DFT results

Crystal	Symmetry	Case	experimental value	Functional	Calculated band gap E_g [eV]
CdCu4Sc	#216	-2.4% biaxial strain in the (110) plane	-	r²SCAN+SOC	0.0
KTlPbI4	Cm	-	-	PBEsol	2.2
Ti2Ba3S7	#139	on the lattice of Ba3Hf2S7	-	HSE12	0.9
SnAlPd	#216	-	-	HSE03	0.0
HfAl2Si	I-4m2	-	-	HSE06	0.0
MoVN	#74	-	-	HSE06	0.0
AgLi3Cl4	#160	+2% biaxial strain in the (0001) plane	-	r2SCAN	3.2
InAl4SbAs4	R3m	+1% biaxial strain in the (11-20) plane, other dimensions held	-	r2SCAN	0.9
Cu	-	+1.8% shear strain between [001] and [110]	unstrained Cu (Fm-3m): band gap 0 eV (a metal, no gap)	r2SCAN	0.0
RhAgCaH6	#216	+1.5% uniaxial strain along [001], other dimensions held	-	HSE06	3.4
CuAg2SiTe4	#121	-	-	HSE06	0.0
Ga2InNAs2	#8	-	-	HSE12	0.0